Simulation summary

SCAN predicts that a 2D form of SnGeS3 (+1% biaxial strain in its plane) has a calculated electronic band gap of 2.36 eV. DD-r2SCANH predicts that Cs2PdCdBr6 in I4/mmm has a calculated electronic band gap of 2.45 eV. HISS gives MoReGaC in P-3m1 a calculated electronic band gap of 0.00 eV. PBEsol predicts that NbV3 in P4/nmm has a calculated electronic band gap of 0.00 eV.